Computed values

[r2SCAN+rVV10] monoclinic MoO2(10-1)/hexagonal Lu(10-10): work of separation = 4.27 J/m², shortest distance across = 2.08 Å, contact potential = 1.25 eV
[r2SCAN+rVV10] cubic LiF(100)/hexagonal MoS2(0001): work of separation = 0.309 J/m², shortest distance across = 2.95 Å, interface dipole = -0.104 eV
[r2SCAN+rVV10 with HSE06 band edges] cubic NaI(100) on a cubic BaSe(100) substrate: valence offset (film less substrate) = -0.455 eV, conduction offset (film less substrate) = 1.35 eV
[HSE06 + spin-orbit coupling] Al0.0625Ga0.9375As/In0.1875Ga0.8125As0.75Sb0.25 on GaAs(001): electron barrier from the first layer into the second = -0.150 eV, hole barrier from the first layer into the second = -0.498 eV, calculated first layer's gap = 1.37 eV, calculated second layer's gap = 0.726 eV
[r2SCAN+rVV10] rhombohedral RbYS2(10-14)/cubic Cu2O(110): work of separation = 1.18 J/m², shortest distance across = 2.10 Å, interface dipole = -1.72 eV
[r2SCAN+rVV10 with HSE06 band edges] tetragonal CaZnF4(001) on a monoclinic GdTaO4(001) substrate (remark: 4f levels left out): valence offset (film less substrate) = -2.23 eV, conduction offset (film less substrate) = -0.0108 eV
[r2SCAN+rVV10] P63/mmc WS2(0001) on Pnnm FeSe2(001): work of separation = 0.327 J/m², shortest distance across = 3.26 Å, interface dipole = 0.0366 eV
[r2SCAN+rVV10] Fm-3m Ag(111) on P3121 Se(10-10): shortest distance across = 2.60 Å, interface dipole = 0.151 eV